2H-silver aluminium oxide, +4.5% biaxial strain in the (0001) plane; SCAN; calculated electronic band gap 1.9 eV [expt.: unstrained AgAlO2 (β, cristobalite type): band gap 2.83 eV]
germanium(II) selenide, nanosheet, +0.8% uniaxial strain along a shortest lattice vector; HSE06@PBE; calculated electronic band gap 1.2 eV
orthorhombic MgPbS2 (Pmmn); PBEsol; calculated electronic band gap 1.0 eV
CdHgZn6S8 (P3m1); PBE0@PBE; calculated electronic band gap 2.6 eV